{"formula": "monoclinic VTaTi6C4", "sg": "Cm, #8", "xc": "DFT-PBEsol", "calculated band gap [eV]": 0.00}
{"formula": "15R-ZnS", "sg": "R3m", "xc": "PBE+D3(BJ)", "calculated band gap [eV]": 1.99, "experimental value": "ZnS (phase not stated): band gap = 3.54 eV (298 K)"}
{"formula": "tetragonal Re2AuCuO8", "sg": "I-4, #82", "xc": "LDA+U", "calculated band gap [eV]": 1.19}
{"formula": "cubic NbW", "sg": "Pm-3m, #221", "xc": "DFT-PBEsol", "calculated band gap [eV]": 0.00}
{"formula": "BO2N", "case": "isolated sheet, uniaxially strained in-plane by -0.5%, normal to a shortest lattice vector", "xc": "GLLB-SC", "calculated band gap [eV]": 1.73}
{"formula": "GeSi2", "sg": "P-3m1", "case": "-1.2% biaxial strain in the (0001) plane", "xc": "DFT-HSE06", "calculated band gap [eV]": 0.86}
{"formula": "orthorhombic AlGa3P4", "sg": "Amm2, #38", "xc": "GLLB-SC", "calculated band gap [eV]": 2.61}
{"formula": "Bi2Te3", "case": "isolated sheet", "xc": "DFT-HSE06", "calculated band gap [eV]": 1.46}
{"formula": "orthorhombic AlCsSiO4", "sg": "Pnc2, #30", "xc": "DFT-r2SCAN", "calculated band gap [eV]": 4.49}
{"formula": "cubic Ag8S", "sg": "F-43m, #216", "xc": "rSCAN", "calculated band gap [eV]": 0.00}
{"formula": "PbZrCl6", "sg": "Pmma", "xc": "DFT-HSE06", "calculated band gap [eV]": 0.00}
{"formula": "cubic SnSrO3", "case": "5 GPa", "xc": "B3LYP", "calculated band gap [eV]": 3.43, "experimental value": "SnSrO3 (orthorhombic perovskite, Pnma) at ambient pressure: band gap = 4.27 eV (indirect)"}